First-principles data

We ran PBE on Au2Ag5PdIn2 (space group #6) (remark: doubtful: it includes the strain energy of another functional's geometry) and found that its ΔE_mix vs. R3m AuAg3In and R3m AuPd3In is -19.29 meV per atom.
When Au2AgPd5In2 (space group #6) is calculated with PBE (remark: doubtful: it includes the strain energy of another functional's geometry), the ΔE_mix vs. R3m AuAg3In and R3m AuPd3In is -38.70 meV per atom.